Li2NiPb2PdSc2 (P-4m2) by r2SCAN meta-GGA → energy separation ΔE to the next valence band 0.00 eV
Ba3In2MoO9 (Immm) by r2SCAN meta-GGA → energy separation ΔE to the next valence band 0.23 eV
C26H38Ge2N4 (P-1) by r2SCAN+rVV10 → energy separation ΔE to the next valence band 0.02 eV
AuBaTe3Y (Pnma) by r2SCAN+rVV10 → energy separation ΔE to the next valence band 0.12 eV
BaN10Si7 (Pc) by r2SCAN meta-GGA → energy separation ΔE to the next valence band 0.00 eV
C22H44N2O4 (P-1) by r2SCAN+rVV10 → energy separation ΔE to the next valence band 0.01 eV
Cl6InSnTb (P312) by r2SCAN+rVV10 → energy separation ΔE to the next valence band 0.94 eV
CaGeLa2O6 (R-3) by r2SCAN meta-GGA → energy separation ΔE to the next valence band 0.34 eV
C8H7BrO (Cc) by r2SCAN+rVV10 → energy separation ΔE to the next valence band 0.00 eV
C8H16Br4S2Te (P2_1/c) by r2SCAN+rVV10 → energy separation ΔE to the next valence band 0.00 eV
Cs3F8Sb (P6_3mc) by r2SCAN meta-GGA → energy separation ΔE to the next valence band 0.05 eV
RbTe4Y (P4/nbm) by r2SCAN+rVV10 → energy separation ΔE to the next valence band 0.73 eV